Calculated properties

B3LYP run on VCsN2 (Fd-3m) finished: compression modulus = 113 GPa
MACE-MPA-0 (machine-learned potential) run on NiSr3As2O9 (P-3m1) finished: compression modulus = 136 GPa
PET-OMat-S (machine-learned potential) run on Ni7Hf (P-6m2) finished: compression modulus = 187 GPa
MACE-MPA-0+D3(BJ) (machine-learned potential) run on SiS2 (P4_2/nmc), in the GeS2 lattice (remark: doubtful: a control may not isolate what it is meant to, or may not be quite as described) finished: compression modulus = 18 GPa
PBEsol run on SnBeNa2P2 (P3m1) finished: compression modulus = 42 GPa
r²SCAN run on CoTaSi (Pnma) finished: compression modulus = 253 GPa
SevenNet-l3i5 (machine-learned potential) run on Fe3Pt2Ni5 (P4/mmm) finished: compression modulus = 197 GPa
EAM (force field) run on Fe5PtCo (R3m) finished: compression modulus = 137 GPa
MACE-MPA-0 (machine-learned potential) run on W3ZrO8 (Cm) (remark: doubtful: it relaxed to a cell whose proportions differ from the given one's by over 8%) finished: compression modulus = 130 GPa
r²SCAN run on RuBa2LiO6 (Fm-3m) finished: compression modulus = 96 GPa
r²SCAN run on Ru2NbV3 (P4/mmm) finished: compression modulus = 235 GPa
r2SCAN+D3(BJ) run on SnP (R-3m) finished: compression modulus = 37 GPa
PBEsol run on Ti (Fd-3m) finished: compression modulus = 103 GPa; vs observed: Ti (P63/mmc): bulk modulus 107.3 GPa (300 K)
MACE-MPA-0 (machine-learned potential) run on Co3PdSiGe3 (Cm) finished: compression modulus = 135 GPa
SevenNet-0 (machine-learned potential) run on Al4In3As4Sb3 (R3m) finished: compression modulus = 48 GPa
MACE-MPA-0 (machine-learned potential) run on ZnCdMgS3 (P6_3mc) finished: compression modulus = 56 GPa
r²SCAN run on Pd2V2GeSi (Pmc2_1), in the Ta2Pd2GeSi lattice finished: compression modulus = 101 GPa
EAM (force field) run on Au6Co (R-3m) finished: compression modulus = 171 GPa
GFN1-xTB (tight binding) run on AlGa4BP6 (P3m1) finished: compression modulus = 78 GPa
PET-OMAD-S (machine-learned potential) run on Ga4Pd2Sc3 (P-6) finished: compression modulus = 100 GPa
MACE-MPA-0 (machine-learned potential) run on W4CrNbCN5 (Pm) finished: compression modulus = 356 GPa
MACE-MPA-0 (machine-learned potential) run on C15 Ni2Ca finished: compression modulus = 80 GPa
HSE06 run on V3Cu (Cmmm) finished: compression modulus = 180 GPa
PET-MAD-S 1.6 (machine-learned potential) run on CdZn3Mg4Se8 (C2) finished: compression modulus = 52 GPa
PBEsol run on VSiC2 (R3m) finished: compression modulus = 212 GPa
PBEsol run on MgGaInO4 (R3m) finished: compression modulus = 159 GPa
PET-OMAD-S (machine-learned potential) run on YIn2Hf3C5N (P1) finished: compression modulus = 165 GPa
PET-MAD-S 1.6+D3(BJ) (machine-learned potential) run on Pt2Sn3S7Se3 (P3m1) finished: compression modulus = 46 GPa
MACE-MPA-0 (machine-learned potential) run on La2CoGa8 (P4/mmm) finished: compression modulus = 65 GPa
PET-OMat-S (machine-learned potential) run on Na2LiPSe4 (I-4) finished: compression modulus = 23 GPa
PBEsol run on In3AuAl3Ge2 (P-62m) finished: compression modulus = 73 GPa
HSE12 run on PdRhLa2B2N2 (P-4m2) finished: compression modulus = 166 GPa